Q: What does r2SCAN give for AlAs (F-43m) (pure shear stress on the (111) plane in the [-1-12] direction) (remark: past the first instability in r2SCAN)?
A: The length of the most stretched Al–As bond at 31.5% shear strain is 2.607 Å and the length of the most stretched Al–As bond at 35% shear strain is 2.654 Å.